Calculated properties

Within DFT-r2SCAN, O interstitial in low-density amorphous InGaZnO4 (5.24 g/cm³) (at a site where it rests at charge 0 as a peroxide ion, with O bonded to Zn at 2.11 Å, In at 2.21 Å, and O bonded to Ga at 1.90 Å, In at 2.25 Å, Fermi level at the conduction band minimum, against ½O2) (remark: a learned potential made the glass; not checked against measurements, and a related check on crystals missed; a single hole may be bound too weakly; one site in one model) is found to have a formation energy (charge -1) of -0.04 eV. interstitial O in amorphous In-Ga-Zn oxide (In:Ga:Zn = 2:1:3) (at a site where it rests at charge 0 as a peroxide ion, with O bonded to In at 2.15 Å, In at 2.27 Å, and O bonded to Zn at 1.93 Å, Zn at 2.07 Å, Fermi level at the conduction band minimum, against ½O2) was studied in DFT-r2SCAN (remark: a learned potential made the glass; not checked against measurements, and a related check on crystals missed; one site in one model), where its formation energy (charge 0) equals 0.60 eV and its formation energy (charge -2) equals -0.36 eV. Within HISS, nitrogen incorporated in place of oxygen in an amorphous oxide of In, Ga and Zn in the atomic ratio 5:1:6 (O site originally coordinated by three In at 2.14, 2.20 and 2.21 Å, Fermi level at the CBM, relative to ½N2 and ½O2) (remark: a learned potential made the glass; not checked against measurements, and a related check on crystals missed; a single hole may be bound too weakly; one site in one model) is found to have a formation energy (charge 0) of 5.05 eV. oxygen interstitial defect in amorphous In-Ga-Zn oxide of metal composition In:Ga:Zn = 10:1:1 (peroxide-type site, coordination in charge state 0: O_a (Ga 1.87 Å, In 2.24 Å), O_b (In 2.21 Å, In 2.30 Å), Fermi level: CBM, reference: ½O2) was studied in DD-PBE0 (remark: a learned potential made the glass; not checked against measurements, and a related check on crystals missed; one site in one model), where its formation energy (charge 0) equals 0.89 eV and its formation energy (charge -2) equals -0.32 eV.